Simulation summary

NbMoRu2 in P4/mmm, +1.5% biaxial strain in the (100) plane, other dimensions held | DFT-PBEsol | mean distance to the nearest neighbour 2.724 Å | shortest distance from Ru to its first shell of neighbours 2.690 Å | longest distance from Ru to its first shell of neighbours 2.886 Å
hexagonal CrWN2 in P-6m2, no. 187, -1.5% equibiaxial strain in (0001), other strain components zero | DFT-PBEsol | mean distance to the nearest neighbour 2.067 Å | shortest distance from Cr to its first shell of neighbours 2.050 Å | longest distance from Cr to its first shell of neighbours 2.050 Å
trigonal SnSi3 in P3m1, no. 156, shear strain of +4.5% between the [11-20] and [0001] directions | DFT-r2SCAN | mean distance to the nearest neighbour 2.431 Å | shortest distance from Sn to its first shell of neighbours 2.511 Å | longest distance from Sn to its first shell of neighbours 2.719 Å
ScSbSeTe2, free-standing 2D crystal | DFT-PBE | mean distance to the nearest neighbour 2.870 Å | height between the outermost atoms 6.920 Å | lattice constant a 4.164 Å | mean distance from the Sc site to its 6 nearest neighbours 2.874 Å
orthorhombic indium orthoniobate in Pmn21, no. 31, constrained to the BiNbO4 lattice | DFT-PBE | mean distance to the nearest neighbour 1.938 Å | mean distance from the In site to its 5 nearest neighbours 2.126 Å
wurtzite aluminium phosphide in P63mc, no. 186, uniaxial strain ∥ [1-100]: +2%, transverse dimensions constant | DFT-PBEsol | mean distance to the nearest neighbour 2.381 Å | shortest distance from Al to its first shell of neighbours 2.381 Å | longest distance from Al to its first shell of neighbours 2.391 Å
rhombohedral Ca4PdO6 in R-3c, no. 167, -3.6% equibiaxial strain in (0001), other strain components zero | DFT-r2SCAN | mean distance to the nearest neighbour 2.131 Å | shortest distance from Pd to its first shell of neighbours 1.999 Å | longest distance from Pd to its first shell of neighbours 1.999 Å
rutile tungsten(IV) oxide in P42/mnm, no. 136, +1.6% equibiaxial strain in (001), other strain components zero | DFT-PBEsol | mean distance to the nearest neighbour 1.999 Å | shortest distance from O to its first shell of neighbours 1.999 Å | longest distance from O to its first shell of neighbours 2.062 Å
Re2SSe3, free-standing 2D crystal, constrained to the W2SSe3 lattice | DFT-PBEsol | mean distance to the nearest neighbour 2.444 Å | height between the outermost atoms 3.538 Å | mean distance from the Re site to its 6 nearest neighbours 2.504 Å
trigonal GeSi15 in P3m1, no. 156, shear strain of +2.4% between the [0001] and [11-20] directions | DFT-PBEsol | mean distance to the nearest neighbour 2.349 Å | shortest distance from Ge to its first shell of neighbours 2.364 Å | longest distance from Ge to its first shell of neighbours 2.408 Å
trigonal mercuric sulfide in P3121, no. 152, 4 GPa | DFT-PBEsol (remark: doubtful) | mean distance to the nearest neighbour 2.681 Å | shortest distance from Hg to its first shell of neighbours 2.681 Å | longest distance from Hg to its first shell of neighbours 2.711 Å
orthorhombic silicon diphosphide in Pbam, no. 55, shear strain of +3% between the [010] and [001] directions | r2SCAN+D3(BJ) | mean distance to the nearest neighbour 2.240 Å | shortest distance from P to its first shell of neighbours 2.232 Å | longest distance from P to its first shell of neighbours 2.327 Å
Zr2TaNbS4Se4, free-standing 2D crystal, strained -0.75% along both in-plane axes | DFT-r2SCAN | mean distance to the nearest neighbour 2.530 Å | height between the outermost atoms 3.138 Å | shortest distance from Se to its first shell of neighbours 2.596 Å | longest distance from Se to its first shell of neighbours 2.691 Å
Ta7Co6 mu phase, shear strain of +1.5% between the [0001] and [11-20] directions | DFT-PBEsol | mean distance to the nearest neighbour 2.522 Å | shortest distance from Ta to its first shell of neighbours 2.482 Å | longest distance from Ta to its first shell of neighbours 3.133 Å
monoclinic HfZrNb2O8 in P2/m, no. 10, uniaxial strain ∥ [001]: +1.6%, transverse dimensions constant | DFT-PBE | mean distance to the nearest neighbour 2.185 Å | shortest distance from Nb to its first shell of neighbours 2.171 Å | longest distance from Nb to its first shell of neighbours 2.195 Å
trigonal gadox in P-3m1, no. 164, constrained to the Lu2O2S lattice | DFT-PBEsol | mean distance to the nearest neighbour 2.323 Å | mean distance from the Gd site to its 4 nearest neighbours 2.227 Å
tetragonal SnGeO4 in I-4, no. 82, constrained to the SnSiO4 lattice | DFT-PBE | mean distance to the nearest neighbour 1.802 Å | mean distance from the Ge site to its 4 nearest neighbours 1.769 Å
orthorhombic Ga3N2As in Imm2, no. 44, shear strain of +6.75% between the [100] and [010] directions | DFT-PBE | mean distance to the nearest neighbour 2.061 Å | shortest distance from As to its first shell of neighbours 2.381 Å | longest distance from As to its first shell of neighbours 2.432 Å
La2O2Se in P-3m1, +2% uniaxial strain along [0001], other dimensions held | DFT-PBEsol | mean distance to the nearest neighbour 2.564 Å | shortest distance from O to its first shell of neighbours 2.421 Å | longest distance from O to its first shell of neighbours 2.423 Å
orthorhombic NbNiGe2Si2 in F222, no. 22, constrained to the HfNiGe2Si2 lattice | DFT-PBE | mean distance to the nearest neighbour 2.682 Å | mean distance from the Nb site to its 10 nearest neighbours 2.764 Å
chromium diselenide, free-standing 2D crystal | DFT-PBEsol (remark: not the ground state) | mean distance to the nearest neighbour 2.455 Å | height between the outermost atoms 2.979 Å | lattice constant a 3.381 Å | mean distance from the Cr site to its 6 nearest neighbours 2.455 Å
Sr3HfZr2O9 in P4/mmm, on the lattice of Sr3HfTi2O9 | DFT-r2SCAN | mean distance to the nearest neighbour 2.152 Å | mean distance from the Zr site to its 6 nearest neighbours 1.995 Å
orthorhombic V2NbMoO8 in Cmmm, no. 65, +2% equibiaxial strain in (100), other strain components zero | DFT-PBE | mean distance to the nearest neighbour 2.002 Å | shortest distance from O to its first shell of neighbours 1.970 Å | longest distance from O to its first shell of neighbours 2.050 Å
rhombohedral PdHfO3 in R-3, no. 148, constrained to the NiHfO3 lattice | DFT-PBE | mean distance to the nearest neighbour 2.022 Å | mean distance from the Pd site to its 6 nearest neighbours 2.167 Å
TNSe, free-standing 2D crystal, constrained to the Ta2NiS5 lattice | DFT-PBEsol | mean distance to the nearest neighbour 2.441 Å | height between the outermost atoms 4.508 Å | mean distance from the Se site to its first shell of neighbours 2.511 Å
trigonal Ga3AlSb4 in P3m1, no. 156, shear strain of +1.5% between the [1-100] and [11-20] directions | DFT-r2SCAN | mean distance to the nearest neighbour 2.653 Å | shortest distance from Al to its first shell of neighbours 2.657 Å | longest distance from Al to its first shell of neighbours 2.686 Å
SrNbO3 in I4/mcm, on the lattice of SrRuO3 | DFT-PBE | mean distance to the nearest neighbour 2.117 Å | mean distance from the Nb site to its 6 nearest neighbours 1.999 Å
rhombohedral GeSi5C5Sn in R3, no. 146, +2% equibiaxial strain in (0001), other strain components zero | DFT-PBE | mean distance to the nearest neighbour 1.985 Å | shortest distance from Sn to its first shell of neighbours 2.233 Å | longest distance from Sn to its first shell of neighbours 2.306 Å
trigonal InGaAs2 in P3m1, no. 156, +1.6% equibiaxial strain in (0001), other strain components zero | DFT-r2SCAN | mean distance to the nearest neighbour 2.540 Å | shortest distance from In to its first shell of neighbours 2.616 Å | longest distance from In to its first shell of neighbours 2.664 Å
Hf2TiSe6, sheet, -1% uniaxial strain in its plane, at right angles to a shortest lattice vector | DFT-PBEsol | mean distance to the nearest neighbour 2.580 Å | height between the outermost atoms 3.143 Å | shortest distance from Se to its first shell of neighbours 2.562 Å | longest distance from Se to its first shell of neighbours 2.644 Å | transverse strain in the plane 0.197 %
monoclinic Cu2Al2Se3Te in C2, no. 5, uniaxial strain ∥ [100]: +1.6%, transverse dimensions constant | DFT-PBE | mean distance to the nearest neighbour 2.473 Å | shortest distance from Al to its first shell of neighbours 2.452 Å | longest distance from Al to its first shell of neighbours 2.634 Å
cubic hafnium mononitride in Fm-3m, no. 225, constrained to the InN lattice | DFT-PBEsol | mean distance to the nearest neighbour 2.320 Å | mean distance from the Hf site to its 6 nearest neighbours 2.320 Å